Simulation summary

Hf3Se2Te4 in P3m1, neutral Se vacancy (site 1 of 2), 36-atom cell by DFT (LDA) (remark: doubtful) -> density of states N(E) averaged over approximately E_F ± 0.4 eV 0.345 states/eV per atom
hexagonal VIrGa in P-62m, (10-10) surface, film thickness 18.6 Å by HISS (remark: doubtful: the cells may be in different spin or electronic states, so their differences needn't come from the stated change) -> density of states N(E) averaged over approximately E_F ± 0.2 eV 0.356 states/eV per atom